With DFT-r2SCAN, we obtain for SnGeS$_2$ in #14 (temperature: 600, carriers: electrons, doping: 19) an AMSET-calculated n-type mobility at 600 K along the axis with the second-highest mobility of 36 cm²/Vs, a relative contribution of polar optical phonons to electron scattering in the pure crystal at 600 K of 92 %, an electron POP scattering rate at 600 K (undoped crystal) of 110.7 per ps, an AMSET-calculated mobility at 600 K for an electron concentration of 10¹⁹ cm⁻³ of 35 cm²/Vs, an electrical conductivity at an electron concentration of 10¹⁹ cm⁻³ and 600 K (AMSET) of 57 S/cm and a maximum n-type power factor along the best axis at 600 K (AMSET) of 55.4 μW/(cm K²).